Q: What does HSEsol give for SrO2 in I4/mmm?
A: The net magnetization is 0.00 Bohr magnetons per atom.

Q: What does r²SCAN give for La2Cd2Zn15 in R-3m?
A: The net magnetization is 0.00 Bohr magnetons per atom.

Q: What does r2SCAN+rVV10 give for hexagonal Ca3SbBO3 in P6_3/mmc, No. 194?
A: The net magnetization is 0.00 Bohr magnetons per atom.

Q: What does r²SCAN give for LiAl31 in Pm-3m?
A: The net magnetization is 0.00 Bohr magnetons per atom.

Task: estimate the r²SCAN result for hexagonal Sc2AlHf2N3 in P6_3/mmc, No. 194 (remark: the magnetic order is undecided).
Answer: net magnetization 0.05 Bohr magnetons per atom

Q: What does r²SCAN give for orthorhombic SrEr2O4 in Pnma, No. 62 (remark: 4f moments left out)?
A: The net magnetization is 0.00 Bohr magnetons per atom.

Q: What does r2SCAN+rVV10 give for monoclinic Hg2As3Br in C2/c, No. 15?
A: The net magnetization is 0.00 Bohr magnetons per atom.

Q: What does r²SCAN give for Mn2FeGe5 in P-4n2?
A: The net magnetization is 0.00 Bohr magnetons per atom.

Task: estimate the r²SCAN result for monoclinic LiMgAlSe3 in Cc, No. 9.
Answer: net magnetization 0.00 Bohr magnetons per atom

Q: What does r2SCANh give for triclinic LiAg15Al16Se8S24 in P1, No. 1?
A: The net magnetization is 0.00 Bohr magnetons per atom.

Task: estimate the r2SCAN+rVV10 result for tetragonal HgGeSb2 in I-42d, No. 122.
Answer: net magnetization 0.00 Bohr magnetons per atom

Q: What does r²SCAN give for orthorhombic La3IrGe2 in Pnma, No. 62?
A: The net magnetization is 0.00 Bohr magnetons per atom.